Calculated properties

formula	space group	system	functional	remark	result
La2AlSi	Pmc2_1, No. 26	-	PBEsol	-	N(E) within ~0.4 eV of E_F 0.914 states/eV per atom
MgPtIn	F-43m, No. 216	-	r2SCAN	-	formation energy -0.68 eV per atom
HfZr2SiC4	P3m1	Lu substituting for Zr (site 2 of 2), 12.5% Lu	r2SCAN	-	reflectance at 589 nm 38.07 %; refractive index at a wavelength of 589 nm 3.955; optical extinction coefficient at a wavelength of 589 nm 0.996; refractive index at a wavelength of 193 nm 1.908; optical extinction coefficient at a wavelength of 193 nm 2.033
ordered Ba0.8Sr0.2Zn	P4/mmm, No. 123	(110) surface plane, 8.4 Å thick layer	HSE12s	-	N(E) within ~0.2 eV of E_F 0.816 states/eV per atom
RaRhF6	R-3m, No. 166	-	PBEsol	-	bulk elastic modulus 52 GPa
CuBiIn4Se8	R3m, No. 160	point defect Vac_In^{0} (4-fold site), supercell of 28 atoms	PBEsol	doubtful: the moment doesn't fit the electron count, so bands are partly filled on this k-mesh	calculated gap between the highest occupied and lowest unoccupied levels 0.000 eV
K2NaLiTe2	P-4m2, No. 115	point defect Vac_Li^{0}, supercell of 48 atoms	r2SCAN	-	mean radial shift ⟨Δr⟩ of the defect's first neighbours (negative if inward) 0.261 Å; largest displacement of a host atom 0.261 Å
Ba3Ti2MnO9	P-3m1, No. 164	point defect Vac_Ti^{0}, supercell of 30 atoms	r²SCAN+rVV10	doubtful: the moment doesn't fit the electron count, so bands are partly filled on this k-mesh	calculated maximum bandgap in the neighbourhood of the Fermi energy 0.435 eV; calculated gap between the highest occupied and lowest unoccupied levels 0.000 eV
Sc4PSe2S	P2/m, No. 10	point defect P_Se^{0} (site 1 of 2), 32-atom cell, chemical potentials of the pure elements	HSE06	doubtful: it includes the strain energy of another functional's geometry	energy of formation 0.05 eV
La2Ru3CoGa4	P-4m2, No. 115	point defect La_i^{0}, supercell of 30 atoms	PBEsol	-	N(E) within ~0.4 eV of E_F 0.655 states/eV per atom; spin polarization near the Fermi level -0.98 %; total spin moment m_s of the cell 0.144 μ_B
Zr3Rh2PdAl3	P31m	Pt substituting for Rh, 1 in 6	HSE06	-	N(E) within ~0.4 eV of E_F 0.333 states/eV per atom
Rb2N3I	P4/mbm, No. 127	(100) surface plane, 9.3 Å thick layer	MS1	doubtful: it includes the strain energy of another functional's geometry	surface formation energy 0.15 J m-2
ordered AlAs0.2Sb0.8	Imm2, No. 44	(100) surface plane, 6.4 Å thick layer	PBEsol	doubtful	workfunction 5.03 eV
FrCuCl3	C2/c, No. 15	point defect Vac_Fr^{0}, supercell of 30 atoms	CAM-B3LYP	-	calculated maximum bandgap in the neighbourhood of the Fermi energy 2.570 eV; calculated gap between the highest occupied and lowest unoccupied levels 2.389 eV; total spin moment m_s of the cell 7 μ_B; largest local spin magnetic moment μ_spin 0.732 μ_B
Zr2Nb3Fe	R-3m	Co substituting for Fe, 1 in 4	PBEsol	-	N(E) within ~0.4 eV of E_F 0.953 states/eV per atom
Pt5SSe4Te5	P3m1, No. 156	-	HISS	-	N(E) within ~0.4 eV of E_F 0.260 states/eV per atom